First-principles data

| crystal | space group | functional | result |
|---|---|---|---|
| Nb2Ga3Ge | C2/m | DFT-r2SCAN | smallest gallium–gallium separation d_min 2.47 Å; smallest germanium–germanium separation d_min 2.59 Å; minimum Nb–Ge interatomic distance 2.62 Å |
| Ag2CoY5 | Pbam, orthorhombic | DFT-r2SCAN | minimum Y–Co interatomic distance 2.60 Å; minimum Y–Ag interatomic distance 2.93 Å |
| ScNi5As | P4/mmm | DFT-r2SCAN | minimum Ni–As interatomic distance 2.32 Å; smallest nickel–nickel separation d_min 2.61 Å; minimum Sc–Ni interatomic distance 2.61 Å |
| AgGeNbO5 | C2/c, monoclinic | DFT-r2SCAN | minimum Ge–O interatomic distance 1.75 Å; minimum Nb–O interatomic distance 1.95 Å; minimum Ag–O interatomic distance 2.40 Å |
| BaMg2Ag4Al | R-3m | DFT-r2SCAN | minimum Ag–Al interatomic distance 2.64 Å; minimum Mg–Ag interatomic distance 2.75 Å; minimum Ba–Ag interatomic distance 3.54 Å |
| AlCa3P3 | P2_1/c, monoclinic | DFT-r2SCAN | minimum Al–P interatomic distance 2.34 Å; minimum Ca–P interatomic distance 2.82 Å |
| AgPdHf | I4mm, tetragonal | DFT-r2SCAN | minimum Hf–Pd interatomic distance 2.79 Å; minimum Hf–Ag interatomic distance 2.84 Å |
| Ga5PtTi6 | Immm, orthorhombic | DFT-r2SCAN | minimum Pt–Ga interatomic distance 2.74 Å; minimum Ti–Ga interatomic distance 2.77 Å |
| U2PaK2Se6 | C2/m, monoclinic | r2SCAN+rVV10 | minimum Pa–Se interatomic distance 2.88 Å; minimum U–Se interatomic distance 2.94 Å; minimum K–Se interatomic distance 3.30 Å |
| AlPt5Pd2 | Pbam, orthorhombic | DFT-r2SCAN | minimum Pt–Al interatomic distance 2.69 Å; minimum Pd–Pt interatomic distance 2.71 Å |
| SnCdTl2S4 | I-42m, tetragonal | r2SCAN+rVV10 | minimum Sn–S interatomic distance 2.42 Å; minimum Cd–S interatomic distance 2.59 Å; minimum Tl–S interatomic distance 3.28 Å |
| Gd2BO3F3 | P2_1/c, monoclinic | DFT-r2SCAN | minimum B–O interatomic distance 1.37 Å; minimum Gd–F interatomic distance 2.27 Å |
| Ru3NbTa2 | Pmma, orthorhombic | DFT-r2SCAN | minimum Nb–Ru interatomic distance 2.63 Å; minimum Ta–Ru interatomic distance 2.70 Å |
| CuLaSrSe3 | P2_1/m, monoclinic | r2SCAN+rVV10 | minimum Cu–Se interatomic distance 2.48 Å; minimum La–Se interatomic distance 2.93 Å; minimum Sr–Se interatomic distance 3.15 Å |
| PaCeSe2 | R-3m, rhombohedral | DFT-r2SCAN | minimum Pa–Se interatomic distance 2.93 Å; minimum Ce–Se interatomic distance 2.99 Å |
| LiTl3Ga2I6 | C2/m | r2SCAN+rVV10 | minimum Li–I interatomic distance 3.03 Å; minimum Ga–I interatomic distance 3.24 Å; minimum Tl–I interatomic distance 3.42 Å |